DFT results

ordered CuIn0.5Ga0.5S2 (space group I-4) (in the unit cell of Cu2InGaSe4) was studied in HSE, where its calculated band gap equals 2.38 eV.
Within OFR2, LaTiRh2Zn (space group I-4m2) is found to have an enthalpy of formation of -0.63 eV/atom.
Within DFT-LDA, ordered K0.5Rb0.5MgBi (space group P4mm) is found to have a calculated band gap of 0.25 eV.
Within GGA-PBEsol, In6WO12 (space group R-3) ((0001) biaxial strain, ε = +3%) is found to have a strain energy Es of 15.84 meV/atom and a half-trace of the in-plane stress tensor (compression negative) of 6.511 GPa.
Within r²SCAN, CrB-type YGe (shear strain of +2.4% between the [010] and [100] directions) (remark: without LO-TO splitting) is found to have a highest phonon wavenumber at q = 0 (without LO–TO splitting) of 207 1/cm.
Within r²SCAN, wolframite-type GaTaO4 (-1% uniaxial deformation along [100]) is found to have a cell volume per atom of 10.6 Å^3/atom.
TaNi6Sn (space group P4/mmm) (+2% biaxial strain in the (110) plane) was studied in r²SCAN, where its a-axis lattice constant equals 3.678 Å, its c-axis lattice parameter equals 7.460 Å, its density equals 10.73 g/cm³, its avg. NN distance rNN equals 2.557 Å, its smallest first-neighbour distance of tin equals 2.557 Å and its maximum distance from Sn to its first-shell neighbors equals 2.674 Å.
Ca4Zn2SbAsBi2 (space group Cm) was studied in r2SCAN+SOC (remark: doubtful: the gap is so narrow that the bands may be crossed or inverted), where its calculated minimum direct band gap equals 0.204 eV.